HSE06 hybrid DFT gives wolframite-type InTaO4 a theoretical minimum vertical gap between the valence and conduction bands of 5.42 eV.